DFT results

According to DFT-PBEsol, NaCd2InS4 (I-42m) (constrained to the AgCd2InS4 lattice) has a theoretical band gap E_g of 1.63 eV. According to DFT-r2SCAN, Ta16AlGa (C2/m) (at 7.5 GPa) has a theoretical band gap E_g of 0.00 eV. Experiment gives Kr (solid) at ambient pressure a band gap of 11.6 eV (direct). According to HISS, Kr (Im-3m) (at 2 GPa) has a theoretical band gap E_g of 9.47 eV. According to DFT-HSE06, BaBi2Al2O7 (R32) has a theoretical band gap E_g of 4.64 eV. At the GAM level, wurtzstannite Cu2ZnSnS4 (at 12 GPa) shows a theoretical band gap E_g of 0.98 eV. At the B1WC level, MgZnPbTiO6 (R3) shows a theoretical band gap E_g of 3.13 eV. According to B1WC, PbHgSe2 (I-42d) has a theoretical band gap E_g of 1.65 eV. According to DFT-PBEsol, Rh2Pt5 (C2/m) (uniaxial strain ε = +2% along [100]) has a theoretical band gap E_g of 0.00 eV. At the DFT-HSE06 level, MnRu2Co3 (C2/m) shows a theoretical band gap E_g of 0.00 eV. According to SCAN+rVV10, Mg2Zr2PdAuIn2 (P-4m2) has a theoretical band gap E_g of 0.00 eV. At the HSE12 level, vacancy-ordered double perovskite Rb2PdBr6 shows a theoretical band gap E_g of 1.56 eV. As measured, ZrSe3 (P21/m) has an optical gap of 1.25 eV (ZrSe3 type). According to DFT (LDA), ZrSe3 (P21/m) has a theoretical band gap E_g of 0.40 eV.